According to HSE06 on r2SCAN geometries, an H atom (neighbours In at 1.94 Å (which has 5 O), In at 2.08 Å (4 O); nearest O at 2.59 and 2.65 Å) at an O vacancy holding one H (charge 0; as H on metal; the missing O was bonded to 3 In; nearest metals In at 2.0 Å, In at 2.1 Å, Ga at 2.4 Å, In at 2.6 Å and Ga at 3.1 Å) in amorphous In-Ga-Zn oxide (In:Ga:Zn = 2:3:1) (remark: not checked against measurements; a learned potential made the glass; it may ionize in a larger cell; this form is never the stable one in HSE06) has a ¹H isotropic hyperfine parameter a of 40 MHz, a smallest-magnitude principal value of the ¹H hyperfine tensor of 33.8 MHz, a ¹H hyperfine interaction along the principal axis of second-strongest coupling of 34.8 MHz and an A$_{max}$(¹H) (hyperfine principal value of largest magnitude) of 51.4 MHz.
At the r²SCAN level, an H atom (neighbours Zn at 1.78 Å (which has 3 O), In at 1.92 Å (5 O); nearest O at 2.59 and 2.71 Å) at an O vacancy holding one H (charge 0; as H on metal; the missing O was bonded to 1 In, 1 Ga and 2 Zn; nearest metals Ga at 2.0 Å, Zn at 2.2 Å, In at 2.3 Å, Zn at 2.4 Å and In at 3.5 Å) in amorphous InGaZnO$_4$ (remark: not checked against measurements; a learned potential made the glass; it may ionize in a larger cell; this form is never the stable one in HSE06) shows a ¹H isotropic hyperfine parameter a of 69.9 MHz, a smallest-magnitude principal value of the ¹H hyperfine tensor of 65.4 MHz, a ¹H hyperfine interaction along the principal axis of second-strongest coupling of 66.1 MHz and an A$_{max}$(¹H) (hyperfine principal value of largest magnitude) of 78.0 MHz.